DFT results

Within RPBE-D3//r2SCAN+rVV10, Si₂Cl₆ on the fluorinated (111) surface of bixbyite In₂O₃ carrying 3.4 bridging F atoms per nm² (coverage 0.56 per nm², intact) (remark: not checked against measurements; at best metastable, as a reacted form is lower in r2SCAN+rVV10; a bond of the surface opens) is found to have an electronic adsorption energy ΔE_ads, exothermic negative of -0.61 eV.
Within ωB97M-V//ωB97X-D3(BJ), the gas-phase protolysis Ta(CH3)2(NH2)Cl2 + NH3 → Ta(CH3)(NH2)2Cl2 + CH4 (remark: this method missed its lab check on transition metals' reaction enthalpies) is found to have a H(products) − H(reactants) at 298 K of -106.5 kJ/mol, a Gibbs free energy of the products relative to the reactants at 100 °C and 1 bar of -101.7 kJ/mol, a Gibbs free energy of the products relative to the reactants at 200 °C and 1 bar of -100.8 kJ/mol, a Gibbs free energy of the products relative to the reactants at 300 °C and 1 bar of -100.0 kJ/mol and a Gibbs free energy of the products relative to the reactants at 400 °C and 1 bar of -99.2 kJ/mol.
Within r2SCAN on r2SCAN+rVV10 geometries, the reaction Si-C + HCl → Si-Cl + H-C of one molecule with one Si-C bond in amorphous SiOCN with 11% H (modelled as Si40O40N18C10H14) (mean over 3 typical bonds) (remark: the same calculation in r2SCAN+rVV10 missed its lab check on reaction energies; the glass is a bond-switching model; many such bonds gave no path) is found to have a reaction energy relative to the gas-phase molecule and the pristine glass (negative = exothermic) of 0.08 eV.
the decomposition of AlH(CH₃)₂* to Al(CH₃)₂* + H* over Al/Sc-terminated Al₃Sc(111) in the presence of preadsorbed atomic chlorine (8.6 atoms/nm²) (1.16 nm² cell) was studied in harmonic transition-state theory on r2SCAN+rVV10//rev-vdW-DF2 (remark: the same calculation in rev-vdW-DF2 missed its lab check on clean surfaces' barriers; the saddle has no imaginary mode on a rigid slab; the layer rearranges into a higher form than its reference, and a lower one may exist), where its 200 °C forward rate constant, log10(k/s⁻¹) equals 12.2, its 300 °C forward rate constant, log10(k/s⁻¹) equals 12.2 and its 400 °C forward rate constant, log10(k/s⁻¹) equals 12.3.
RuO4 adsorbed on bare Pt(111) (coverage 0.94 per nm², intact) was studied in r2SCAN+rVV10, where its deformation energy of the substrate equals 0.17 eV, its E_def(adsorbate) equals 0.78 eV, its interaction energy between the distorted adsorbate and distorted surface equals -3.29 eV, its non-local van der Waals contribution to the adsorption energy equals -0.49 eV, its ΔZPE_ads equals -0.01 eV and its highest harmonic wavenumber of the adsorbate equals 943 cm⁻¹.
Within r2SCAN+rVV10, the reaction N2H4(g) → N2H3* + H* (dissociative adsorption; N2H3 goes to the Al adatom and H to the N rest atom) at an adatom and the nearest rest atom (bare Al and bare N) on clean AlN(0001̄)-(2×2) with Al adatoms (1.00 nm² cell) is found to have a d(N–Al) at the TS (bond formed) of 1.96 Å, a d(H–N) at the TS (bond formed) of 1.43 Å, a transition-state interatomic distance of the N–H bond broken in the reaction of 1.31 Å and a lower bound on the TS imaginary frequency of 1275 cm⁻¹.
Scandium diffusion via vacancies in molybdenum [Im3̄m] (on Mo's site, paired with a vacancy of Mo) was studied in PBEsol on r2SCAN geometries (remark: the same calculation in r2SCAN missed its lab check on differences between solutes), where its activation energy of diffusion with equilibrium vacancies equals 4.22 eV and its diffusion activation energy at constant vacancy concentration equals 1.24 eV.
Sn on Ga's site next to interstitial N in wurtzite GaN [P63mc] (in its lowest form at each charge) was studied in DD-r2SCAN (remark: not checked against measurements), where its relaxation volume ΔV_rel of the 0 charge state equals 15.8 Å³, its biaxial strain coefficient of the formation energy, (001) plane, tensile strain positive, charge state q = 0 equals -411 meV/%, its lowest slope of formation energy vs. tensile strain among defect orientations, uniaxial stress along [100], charge 0 equals -142 meV/% and its dE_f/dε for uniaxial stress ∥ [100] (ε > 0 in tension, q = 0, max. over orientations) equals -132 meV/%.
the aqueous cleavage of the Si-O bond of Si(OH)3-OGa(OH)2(H2O) (a cluster model of a silicate of Ga) by HF2⁻ (3 further explicit waters, etchant at 1 mol/L, a second alternative to the lowest path found, associative path) was studied in r2SCAN-D4/SMD//B3LYP-D4 (remark: this method missed its lab check; the metal has fewer neighbors than in many solids, so may react far more easily than its film; the metal may hold too few waters; forms with a further bridge, which can be much lower, were left out), where its largest free energy barrier at 25 °C measured from the reactants or any preceding minimum equals 54.8 kJ/mol.
The reaction O-H* + Ti(C5Me5)(OMe)3 → O-Ti(C5Me5)(OMe)2* + MeOH (first ligand exchange) on OH-terminated α-cristobalite SiO₂(101) with 4.9 OH nm⁻² as single silanols (1.63 nm² cell) was studied in rev-vdW-DF2//r2SCAN+rVV10 (remark: r2SCAN+rVV10 missed its lab check on barriers), where its activation energy Ea measured from the adsorbed state equals 0.34 eV, its energy of the transition state with respect to the infinitely separated reactants equals -0.83 eV, its E(TS) − E(adsorbed products) equals 0.56 eV and its overall Ea (max. rise from any state to a later state, incl. desorption) equals 0.44 eV.
A Zn atom (neighbours O at 1.94, 1.94, 1.96 and 2.17 Å; nearest metal In at 2.97 Å; 2.18 Å from the defect) at an O vacancy (charge +2; the missing O was bonded to 2 In and 2 Zn; nearest metals Zn at 2.2 Å, In at 2.3 Å, In at 2.5 Å, Zn at 2.5 Å and In at 3.4 Å) in amorphous In-Ga-Zn oxide (In:Ga:Zn = 10:1:1) was studied in DFT-r2SCAN (remark: such values missed their lab check; a learned potential made the glass), where its C_Q (e²qQ/h) of ⁶⁷Zn equals 32.6 MHz and its EFG asymmetry parameter η equals 0.54.
Within rev-vdW-DF2, the band of the skeletal bend at CH bonded to two C and two Ta (mixed with the skeletal bend at Ta bonded to two C and 10 Ta; the higher in wavenumber of 2 such; one mode per cell) at the reacting site after the step RuCp2 → Ru(C5H5)* + C5H5* on bare tantalum (110) substrate (1.2 nm² cell) (remark: not checked against measurements; the product may have lower forms) is found to have an infrared intensity per cell for polarization perpendicular to the surface of 0.0 km/mol.